Computed values

Y<sub>2</sub>MgSn<sub>2</sub> [P4/mbm] / DFT (PBE) / volumetric mass density: 5.49 g/cc / decomposition energy (negative if stable): 15 meV atom⁻¹ / cohesive energy per atom: 3.90 eV/atom / DOS(E<sub>F</sub>): 0.37 per eV per atom
RbK(IO3)2 [Pm] / r2SCAN meta-GGA / volumetric mass density: 4.31 g/cc / decomposition energy (negative if stable): 5 meV atom⁻¹ / cohesive energy per atom: 3.11 eV/atom
ZnGaSe<sub>2</sub> [P3m1] / r2SCAN+D4 / volumetric mass density: 5.08 g/cc / decomposition energy (negative if stable): 90 meV atom⁻¹
MoO<sub>3</sub>·H<sub>2</sub>O [P1] / r2SCAN+rVV10 / volumetric mass density: 3.53 g/cc / cohesive energy per atom: 4.79 eV/atom; vs expt.: H2MoO4 (phase not stated): density 3.112 g/cm³
Hf<sub>2</sub>TcAl [Fm-3m] / r2SCAN meta-GGA / volumetric mass density: 11.13 g/cc / decomposition energy (negative if stable): 101 meV atom⁻¹ / cohesive energy per atom: 6.09 eV/atom / DOS(E<sub>F</sub>): 0.38 per eV per atom
MgMoTeO6 [P21212] / r2SCAN+rVV10 / volumetric mass density: 4.91 g/cc / decomposition energy (negative if stable): 11 meV atom⁻¹ / cohesive energy per atom: 5.10 eV/atom
PbZnGeSe<sub>4</sub> [I222] / r2SCAN meta-GGA / volumetric mass density: 5.91 g/cc / decomposition energy (negative if stable): 45 meV atom⁻¹ / cohesive energy per atom: 3.14 eV/atom
Re<sub>3</sub>BeAlSi<sub>4</sub> [P1] / r2SCAN meta-GGA / volumetric mass density: 10.31 g/cc / cohesive energy per atom: 5.81 eV/atom
Sc<sub>2</sub>TcCu [P4/mmm] / r2SCAN meta-GGA / volumetric mass density: 6.15 g/cc / decomposition energy (negative if stable): 16 meV atom⁻¹ / cohesive energy per atom: 4.80 eV/atom / DOS(E<sub>F</sub>): 0.67 per eV per atom
Tl<sub>2</sub>FeGaSe<sub>4</sub> [I-42m] / r2SCAN+rVV10 / volumetric mass density: 6.90 g/cc / decomposition energy (negative if stable): 45 meV atom⁻¹ / cohesive energy per atom: 3.46 eV/atom
CsRbK<sub>2</sub>(O<sub>2</sub>)<sub>2</sub> [P-3m1] / r2SCAN meta-GGA / volumetric mass density: 3.63 g/cc / decomposition energy (negative if stable): 37 meV atom⁻¹ / cohesive energy per atom: 2.92 eV/atom
Na<sub>13</sub>Mg<sub>4</sub>(CO<sub>3</sub>)<sub>8</sub>Cl<sub>5</sub> [F23] / r2SCAN meta-GGA / volumetric mass density: 2.53 g/cc / decomposition energy (negative if stable): 11 meV atom⁻¹ / cohesive energy per atom: 4.94 eV/atom